rVV10 gives a sheet of SiTe [Cmc21] (1 layer) an E$_f$ of 0.13 eV per atom.